1. amorphous indium gallium oxide with an atomic In:Ga ratio of 1:5, O atom (neighbours Ga at 1.93 Å (which has 4 O), Ga at 2.17 Å (6 O), In at 2.19 Å (6 O), In at 2.36 Å (6 O); 2.62 Å from the defect) at an O vacancy holding two H (charge +1; as H2; the missing O was bonded to 3 Ga; nearest metals Ga at 2.2 Å, Ga at 2.2 Å, Ga at 2.5 Å, In at 3.5 Å and Ga at 3.7 Å): LAK on r²SCAN geometries (remark: not checked against measurements; a learned potential made the glass; it may ionize in a larger cell; this form is never the stable one in HSE06) isotropic ¹⁷O hyperfine coupling -46.9 MHz, principal ¹⁷O hyperfine value (smallest in size) -38.8 MHz, principal ¹⁷O hyperfine value (middle in size) -38.8 MHz, principal ¹⁷O hyperfine value (largest in size) -63.1 MHz
2. amorphous indium zinc oxide with an atomic In:Zn ratio of 1:2, O atom (neighbours Zn at 1.97 Å (which has 4 O), Zn at 2.00 Å (4 O), Zn at 2.02 Å (5 O), In at 2.09 Å (4 O); 3.1 Å from the defect) at an O vacancy (charge +1; the missing O was bonded to 2 In and 2 Zn; nearest metals In at 2.0 Å, Zn at 2.1 Å, In at 2.2 Å, Zn at 2.9 Å and Zn at 3.5 Å): r²SCAN (remark: not checked against measurements; a learned potential made the glass; it may ionize in a larger cell; this form is never the stable one in HSE06) isotropic ¹⁷O hyperfine coupling -40.1 MHz, principal ¹⁷O hyperfine value (smallest in size) -33.6 MHz, principal ¹⁷O hyperfine value (middle in size) -33.8 MHz, principal ¹⁷O hyperfine value (largest in size) -52.8 MHz
3. amorphous InGaZnO_x (In/Ga/Zn molar ratio 3/1/2), O atom (neighbours Ga at 1.80 Å (which has 3 O), Zn at 1.98 Å (4 O), In at 2.12 Å (5 O); 2.98 Å from the defect) at an O vacancy (charge +1; the missing O was bonded to 1 In, 1 Ga and 2 Zn; nearest metals Ga at 2.0 Å, Zn at 2.1 Å, Zn at 2.3 Å, In at 2.6 Å and Ga at 3.3 Å): HSE06 on r²SCAN geometries (remark: not checked against measurements; a learned potential made the glass; this form is never the stable one in HSE06) isotropic ¹⁷O hyperfine coupling -52.5 MHz, principal ¹⁷O hyperfine value (smallest in size) -35.8 MHz, principal ¹⁷O hyperfine value (middle in size) -36.5 MHz, principal ¹⁷O hyperfine value (largest in size) -85.1 MHz
4. amorphous In-Ga-Zn oxide (In:Ga:Zn = 1:3:6), O atom (neighbours Zn at 1.83 Å (which has 2 O), Zn at 1.92 Å (4 O), Zn at 2.00 Å (4 O), Zn at 2.48 Å (4 O); 4.19 Å from the defect) at an O vacancy holding one H (charge 0; as H on metal; the missing O was bonded to 2 Ga and 1 Zn; nearest metals Ga at 1.8 Å, Zn at 2.0 Å, Ga at 2.4 Å, Zn at 2.5 Å and Zn at 3.1 Å): LAK on r²SCAN geometries (remark: not checked against measurements; a learned potential made the glass; it may ionize in a larger cell; this form is never the stable one in HSE06) isotropic ¹⁷O hyperfine coupling -56.7 MHz, principal ¹⁷O hyperfine value (smallest in size) -45.9 MHz, principal ¹⁷O hyperfine value (middle in size) -46.2 MHz, principal ¹⁷O hyperfine value (largest in size) -78.0 MHz
5. amorphous In2O3, O atom (neighbours In at 2.05 Å (which has 4 O), In at 2.16 Å (6 O), In at 2.16 Å (5 O); 3.52 Å from the defect) at an O vacancy (charge +1; the missing O was bonded to 4 In; nearest metals In at 1.9 Å, In at 2.2 Å, In at 2.3 Å, In at 2.6 Å and In at 3.6 Å): HSE06 on r²SCAN geometries (remark: not checked against measurements; a learned potential made the glass; it may ionize in a larger cell; this form is never the stable one in HSE06) isotropic ¹⁷O hyperfine coupling -16.0 MHz, principal ¹⁷O hyperfine value (smallest in size) -7.5 MHz, principal ¹⁷O hyperfine value (middle in size) -7.6 MHz, principal ¹⁷O hyperfine value (largest in size) -32.7 MHz
6. amorphous InGaZnO_x (In/Ga/Zn molar ratio 2/1/3), O atom (neighbours Zn at 1.96 Å (which has 4 O), Zn at 1.98 Å (4 O), Zn at 2.15 Å (4 O), In at 2.22 Å (6 O); H at 2.28 Å; 2.28 Å from the defect) at interstitial H (charge 0; as H on metal; nearest metals Zn at 1.7 Å, In at 2.0 Å, Zn at 2.8 Å, Zn at 2.9 Å and Zn at 3.0 Å): LAK on r²SCAN geometries (remark: a learned potential made the glass; the structure isn't a minimum in HSE06; this form is never the stable one in HSE06) isotropic ¹⁷O hyperfine coupling -39.0 MHz, principal ¹⁷O hyperfine value (smallest in size) -13.7 MHz, principal ¹⁷O hyperfine value (middle in size) -14.0 MHz, principal ¹⁷O hyperfine value (largest in size) -89.5 MHz
7. amorphous gallium zinc oxide with an atomic Ga:Zn ratio of 2:1, O atom (neighbours Ga at 1.81 Å (which has 4 O), Zn at 1.91 Å (4 O), Zn at 1.96 Å (5 O); 5.08 Å from the defect) at interstitial H (charge 0; as H on metal; nearest metals Zn at 1.7 Å, Zn at 1.8 Å, Zn at 2.1 Å, Ga at 3.3 Å and Ga at 3.5 Å): r²SCAN (remark: a learned potential made the glass; this form is never the stable one in HSE06) isotropic ¹⁷O hyperfine coupling -21.9 MHz, principal ¹⁷O hyperfine value (smallest in size) -8.6 MHz, principal ¹⁷O hyperfine value (middle in size) -8.9 MHz, principal ¹⁷O hyperfine value (largest in size) -48.3 MHz
8. amorphous InGaZnO4 of low density (4.75 g/cm³), O atom (neighbours Ga at 1.82 Å (which has 3 O), Ga at 1.88 Å (4 O), In at 2.21 Å (5 O); 2.78 Å from the defect) at an O vacancy (charge +1; the missing O was bonded to 2 In and 1 Ga; nearest metals Ga at 1.9 Å, In at 2.0 Å, In at 2.5 Å, Ga at 3.3 Å and In at 3.7 Å): r²SCAN (remark: not checked against measurements; a learned potential made the glass; this form is never the stable one in HSE06) isotropic ¹⁷O hyperfine coupling -35.7 MHz, principal ¹⁷O hyperfine value (smallest in size) -23.0 MHz, principal ¹⁷O hyperfine value (middle in size) -23.5 MHz, principal ¹⁷O hyperfine value (largest in size) -60.5 MHz